Computed values

intermetallic Mn2FeSn(110) surface (F-43m, No. 216), 4.2 Å thin film by HSE06 (remark: doubtful) → work function φ 4.2 eV
titanium tantalum niobium carbide (Ti2Ta2Nb2C3) (C2/m, No. 12), (001) surface plane, 14.5 Å thin film by r2SCAN → work function φ 4.5 eV